Calculated properties

Crystal, Space group, Case, Theory, Remark, Result
CoCp2 adsorbed on bare Cu(100), -, "coverage 0.99 per nm², intact", rev-vdW-DF2, the same calculation in r2SCAN+rVV10 missed its lab check, E_ads (negative for stable adsorption) -1.12 eV
"Si₀.₅Ge₀.₅(100) with OH on the Si atom and H on the Ge atom of every dimer, alternating sides along the row", -, "band of the Ge-H stretch of GeH bonded to three Si (one mode per cell) at the reacting site before the step O-H* + HfCl4 → O-HfCl3* + HCl, 1.2 nm² cell", r²SCAN+rVV10, one random arrangement of the alloy, average length of the stretching bonds 1.544 angstrom; Cartesian force constant of the bonded pair projected onto the bond axis 14.6 eV/Å²
α-Al₂O₃, R3̄c, "silicon on the aluminum site (Si_Al), net spin 0 μB at charge +1 and 1 μB at charge 0", HSE06, one charge is never the lowest (negative U), donor level (+1/0) above Ev 7.65 eV; donor level (+1/0) below Ec 0.46 eV
amorphous InZnO_x (In/Zn = 1/1), -, "O atom (bonded to 2 In and 2 Zn; 3.50 Å from the defect) at interstitial H (charge -1; as a hydroxyl; nearest metals In at 2.2 Å, Zn at 2.3 Å, Zn at 2.3 Å, Zn at 2.5 Å and Zn at 2.8 Å)", HSE06 on r²SCAN geometries, "such values missed their lab check; a learned potential made the glass; it may ionize in a larger cell; metals trap two of the electrons, and in HSE06 such forms are almost never as stable as charge +1", electric quadrupole coupling constant C_Q of the O-17 nucleus -3.28 MHz
AuAl₂, Fm3̄m, "suspended (110)-oriented film, 2.34 nm in thickness,, 11 atomic layers, 300 K, current along [1-10]", RPBE on rescaled r²SCAN geometries, not checked against measurements, width-normalised ballistic conductance for a chemical potential shift of -0.2 eV 19.6 G₀/nm; width-normalised ballistic conductance for a chemical potential shift of -0.1 eV 19.4 G₀/nm; width-normalised ballistic conductance for a chemical potential shift of +0.1 eV 18.9 G₀/nm; width-normalised ballistic conductance for a chemical potential shift of +0.2 eV 18.5 G₀/nm
a-In–Ga–Zn–O with cation ratio In:Ga:Zn = 2:3:1, -, "O atom (bonded to 3 In and 1 Zn; 3.23 Å from the defect) at an O vacancy (charge +2; the missing O was bonded to 1 In and 2 Ga; nearest metals Ga at 1.9 Å, In at 2.0 Å, Ga at 2.2 Å, In at 2.9 Å and Ga at 3.6 Å)", LAK on r²SCAN geometries, "such values missed their lab check; a learned potential made the glass; includes a lasting rearrangement of the glass; the sign means little, as η is near 1", electric quadrupole coupling constant C_Q of the O-17 nucleus 1.37 MHz
hydroxylated monoclinic HfO₂(1̄11) with 2.3×10¹⁴ cm⁻² terminal and 2.3×10¹⁴ cm⁻² bridging OH groups, -, "reaction O-H* + MoCl5 → O-MoCl4* + HCl (first ligand exchange), 1.31 nm² cell", rev-vdW-DF2//r²SCAN+rVV10, not checked against measurements, "E(separated products) − E(separated reactants) -1.88 eV; energy of the adsorbed products relative to the separated reactants, before desorption -2.43 eV; product desorption energy 0.55 eV"
additional sodium atom in the amorphous HfSiO₄ matrix, -, Fermi level at mid-gap, r2SCAN, not checked against measurements; a learned potential made the glass, equilibrium charge state 1 e
4H-SiC, -, "vanadium on the silicon site next to interstitial hydrogen, 4H polytype, charge +2, on the Si site with 4 C at 1.88 to 1.89 Å, atom: V with 4 C at 1.89 to 2.06 Å, 1 H at 1.93 Å and 3 Si at 2.52 Å, part of the defect", r2SCAN, -, ground-state partial charge on vanadium from Bader analysis 1.54 e
2H-WSe2, P63/mmc, "O on Se's site next to a vacancy of W, 2H polytype, at the measured lattice, charge -1, Cs symmetry, local vibrational mode: the highest of 4", r2SCAN, the ground state's spin is unsure, harmonic ¹⁶O → ¹⁸O isotope shift for the defect O atom -32.2 1/cm
gas-phase dissociative ionization e⁻ + Mg(EtCp)(NH2) → Mg(NH2)⁺ + EtCp + 2 e⁻, -, -, PBE0-D3(BJ)//ωB97X-D3(BJ), not checked against measurements, thermochemical threshold at 0 K 10.56 eV
wet-etch step in which aqueous OH⁻ breaks the Si-O bond of the SiO₂ cluster model Si(OH)F₂-OSiH₃, -, "6 further explicit waters, etchant at 1 mol/L, associative path", ωB97M-V/C-PCM//B3LYP-D4, this method missed its lab check, "Gibbs free energy of the reactant complex relative to the separated reactants at 25 °C -36.3 kJ mol⁻¹; Gibbs free energy of the first transition state (Si-O bond formation) relative to the separated reactants at 25 °C 0.0 kJ mol⁻¹; relative Gibbs energy of intermediate 1 (adduct, 25 °C, separated reactants = 0) -2.7 kJ mol⁻¹; ΔG‡ of TS2 (3 H transfers) measured from the separated reactants at 25 °C 9.9 kJ mol⁻¹; Gibbs free energy change from the separated reactants to the second intermediate, an adduct, at 25 °C -58.0 kJ mol⁻¹; Gibbs free energy of TS3 (Si-O bond cleavage) relative to the separated reactants at 25 °C 2.4 kJ mol⁻¹"
Ru(dmbd)(CO)₃* → Ru(CH₃C(CH)C(CH₂)CH₃)(CO)₃* + H* on Ru(0001) with 3.8 CO nm⁻² preadsorbed, -, "1.59 nm² cell, dmbd: 2,3-dimethylbutadiene", rev-vdW-DF2, this method missed its lab check on clean surfaces' barriers; a ligand is bound by another atom than usual; an adsorbed state may be short-lived, activation energy from the adsorbed reactant 0.34 eV
"β-Si₃N₄(101̄0) (4.5 NH₂/nm², 4.5 NH/nm²) after F substitution of 4.5 NH₂/nm²", -, "reaction NH2(surface) + HF(g) → F(surface) + NH3(g), 1.32 nm² cell", HSE06//r²SCAN+rVV10, not checked against measurements, mean reaction energy between zero coverage and this coverage -1.03 eV; interval-averaged reaction energy (coverage from 3.0/nm² to the current coverage) -0.91 eV
Hf(NEtMe)4 adsorbed on bare Ti(0001), -, "coverage 0.64 per nm², reacted: split into HfC12H30N4 (on Ti) and 2 × H (on Ti), 3 C-H bonds opened and 1 Hf-H and 1 Hf-C bonds formed", vdW-DF2, the same calculation in r2SCAN+rVV10 missed its lab check; other products may be lower, "reactive chemisorption energy, gas-phase reference (negative = exothermic) -4.74 eV"
dissociation of [Ru(C₂H₃O₂)₂(H₂O)₄]⁺ into [Ru(C₂H₃O₂)₂(OH)(H₂O)₃] and H⁺ in aqueous solution, -, "ligand, in any protonation state: acetate", PBE0-D3(BJ)/SMD//B3LYP-D4 with no outer waters and a literature proton hydration energy, the same calculation in ωB97M-V/SMD missed its lab check; the method's mean absolute error on like measurements is 4.1 log units, ionisation constant pKa at 25 °C 1.6
Si-I, -, "gold on a lattice site next to interstitial vanadium, charge 0, spin 1, about C3v symmetry, nucleus: Si with 3 Si at 2.34 to 2.41 Å, 1 Au at 2.44 Å and 1 V at 2.74 Å, 2.74 Å from the atom with the most spin, mean of 3 alike", HSE06, the isotropic part lacks core polarization, isotropic hyperfine constant a(²⁹Si) 32.4 MHz; anisotropic ²⁹Si hyperfine constant b (A∥ = a + 2b) 3.79 MHz
"SiMe3Cl adsorbed on GaAs(100)-(2×2), ending in As-S pairs", -, "coverage 0.78 per nm², intact", r²SCAN+rVV10, -, deformation energy of the surface 0.01 eV; adsorbate preparation energy 0.01 eV; E_int between the deformed adsorbate and surface -0.61 eV; nonlocal dispersion component of E_ads -0.35 eV
gas-phase reaction Cr(CO)5(NMe3) → Cr(CO)5 + NMe3, -, -, a collision-limit estimate on r²SCAN-D4//PBE0-D3(BJ), not checked against measurements, "upper-bound log10 k(p→∞) at 200 °C, with k in s⁻¹ 4.1; upper-bound log10 k(p→∞) at 300 °C, with k in s⁻¹ 6.6; upper-bound log10 k(p→∞) at 400 °C, with k in s⁻¹ 8.3"
Sn(CH₂)(CH₃)₃ + HBr abstraction channel of the gas-phase Br + Sn(CH₃)₄ reaction, -, -, ωB97M-V on a saddle from the learned potential OrbMol-v2, not checked against measurements; DFT didn't confirm this saddle, saddle-point electronic energy relative to the reactant asymptote on the doublet potential energy surface 48.4 kJ mol⁻¹
"α-quartz SiO2(10-10) with 7.6 vicinal silanols per nm², after adsorbing 6.1 HF per nm²", -, 1.31 nm² cell, HSE06//r²SCAN+rVV10, -, "E_VBM − E_vac for the upper half of the slab -9.11 eV; lowest empty level of the top half of the slab, measured from vacuum -1.45 eV"
ZrN, Fm3̄m, "sulfur trapped by the zirconium vacancy, S next to 1 N", r2SCAN, -, partial charge on sulfur from Bader analysis -0.21 e; QTAIM atomic basin volume of S 15.7 Å³
clean (1̄11) face of ZrO₂ in the monoclinic phase, -, "I atom (bonded to Zr of the surface; accepting an H bond from O) of reacted HI (split into I (on Zr) and H (on O)), coverage 0.75 per nm²", r²SCAN on r²SCAN+rVV10 geometries, other products may be lower, "Bader effective charge of iodine in the ground state -0.66 e; I Bader charge (core-hole state, incl. hole charge) 0.07 e; extra electrons in the adsorbate's Bader volumes with the core hole relative to the ground state (overestimate of charge transfer) 0.27"
MoC, P-6m2, "Ag migration by the vacancy mechanism, on Mo's site, paired with a vacancy of Mo", RPBE on r²SCAN geometries, not checked against measurements, solute–vacancy binding enthalpy at 0 K (positive when the pair is bound) 0.98 eV